Crystal  Symmetry  System  Method  Remark  Result
Zn$_3$P$_2$S$_8$  No. 118  mobile holes (h⁺)  HSE06 + SOC  -  highest power factor over relaxation time (with a coefficient of at least 100 microvolt per K, 300 K) 4.1 ×10¹⁰ W/(m K² s)
BiScO$_3$  No. 161  mobile holes (h⁺)  r²SCAN + SOC  -  highest power factor over relaxation time (300 K) 35 ×10¹⁰ W/(m K² s); highest power factor over relaxation time (600 K) 43 ×10¹⁰ W/(m K² s); highest power factor over relaxation time (900 K) 44 ×10¹⁰ W/(m K² s)
NiHf$_2$S$_4$  No. 8  CB electrons  r²SCAN + SOC  The undoped crystal's own electrons and holes change the coefficient by 10 μV/K or more up to 10¹⁸ per cm³ at 300 K, up to 10¹⁹ at 600 K and up to 10²⁰ at 900 K, and the second set's often at heavier doping and lower temperature too. Those values hang on the gap, and on giving electrons and holes the same relaxation time. r2SCAN usually makes a gap too narrow. HSE06 gives these bands a gap of 0.88 eV  highest power factor over relaxation time (300 K) 17 ×10¹⁰ W/(m K² s); highest power factor over relaxation time (600 K) 37 ×10¹⁰ W/(m K² s); highest power factor over relaxation time (900 K) 61 ×10¹⁰ W/(m K² s)
AuSiP  R3m  electrons  r²SCAN + SOC  The undoped crystal's own electrons and holes change the coefficient by 10 μV/K or more up to 10¹⁸ per cm³ at 900 K, and the second set's often at heavier doping and lower temperature too. Those values hang on the gap, and on giving electrons and holes the same relaxation time. r2SCAN usually makes a gap too narrow. HSE06 gives these bands a gap of 1.34 eV  highest power factor over relaxation time (300 K) 9.5 ×10¹⁰ W/(m K² s); highest power factor over relaxation time (600 K) 29 ×10¹⁰ W/(m K² s); highest power factor over relaxation time (900 K) 55 ×10¹⁰ W/(m K² s)